compound; case; method; remark; result
La2Si2O7 (amorphous); reaction La-O + H2S → La-SH + H-O of one molecule with one La-O bond, at one 2.43 Å bond picked as typical, with the attacked La bonded to 6 O, and the leaving O to 1 Si and 2 La at angles of 116° and 136° to the bond, with the molecule beside it, before it reacts; r²SCAN+rVV10; "a learned potential made the glass; other bonds change too"; "distance between the attacked La and the leaving O 2.53 angstrom; La–S distance (attacked atom to the molecule's S) 3.15 angstrom; distance of the transferred hydrogen atom from the molecule's sulfur atom 1.34 angstrom; O···H distance (leaving atom to transferred atom) 3.02 angstrom"
LaAlO3 (amorphous); reaction La-O + CH3OH → La-OCH3 + H-O of one molecule with one La-O bond, at one 2.45 Å bond picked for a low transition state, with the attacked La bonded to 7 O, and the leaving O to 1 Al and 2 La at angles of 96° and 122° to the bond, in the product; r²SCAN+rVV10; "a learned potential made the glass; other bonds change too; the molecule falls apart with no barrier; the attacked bond doesn't fully break"; "distance between the attacked La and the leaving O 2.78 angstrom; La–O distance (attacked atom to the molecule's O) 2.54 angstrom; distance of the transferred hydrogen atom from the molecule's oxygen atom 1.60 angstrom; O···H distance (leaving atom to transferred atom) 1.01 angstrom"